Simulation summary

We ran BEEF-vdW on the (100) face of MgScHf (P4/nmm) (6.3 Å film) and found that its work function is 3.59 eV.

We ran DFT-PBEsol on a thin (11$\bar{2}$0)-oriented layer of La$_{2}$Rh (about 8 Å thick, with Y for the outermost La) and found that its work function is 3.34 eV.